sudovikovite (PtSe$_2$), strained +5.4% in shear between [1$\bar{1}$00] and [11$\bar{2}$0] by LDA => electronic density of states near the Fermi level (within about 0.2 eV) 0.241 states/eV per atom, mean carrier speed at the Fermi energy 3.935 10⁵ m/s
Mo$_3$Pt$_5$ (space group Pmm2, #25), ε_[100] = +1.2%, uniaxial by r2SCAN => electronic density of states near the Fermi level (within about 0.2 eV) 0.823 states/eV per atom, ΔE vs. the undeformed cell 1.472 meV/atom, tension-positive uniaxial stress 2.582 GPa
Cu3Au-type PdCu$_3$, ε_[111] = -2%, uniaxial by vdW-DF2 => electronic density of states near the Fermi level (within about 0.2 eV) 0.359 states/eV per atom, mean carrier speed at the Fermi energy 7.187 10⁵ m/s, ΔE vs. the undeformed cell 2.308 meV/atom, tension-positive uniaxial stress -2.553 GPa
Sn$_7$C$_3$ (space group Cm, #8) by r2SCAN (remark: doubtful) => electronic density of states near the Fermi level (within about 0.2 eV) 0.186 states/eV per atom
ZrPd$_8$ (space group I4/mmm, #139) by PBEsol => electronic density of states near the Fermi level (within about 0.2 eV) 0.944 states/eV per atom
LaCoSn6 (space group P4/mmm) by r²SCAN+rVV10 => electronic density of states near the Fermi level (within about 0.2 eV) 0.787 states/eV per atom
Y$_4$PAsSb$_2$ (space group P2/m, #10) by r2SCAN => electronic density of states near the Fermi level (within about 0.2 eV) 0.113 states/eV per atom
AuCo$_2$InSn$_4$ (space group P$\bar{3}$m1, #164) by r2SCAN => electronic density of states near the Fermi level (within about 0.2 eV) 0.542 states/eV per atom